oxygen vacancy with incorporated chlorine near the interface between amorphous HfO2 and the amorphous SiO2 beneath it, 5.5 angstroms inside the HfO2 (amorphous) from interface 1 | HSE (remark: one site in one model; a metastable level; the glass itself may hold the carrier; this method missed its lab check) | (+2/+1) charge transition level above the a-HfO2 VBM 0.49 eV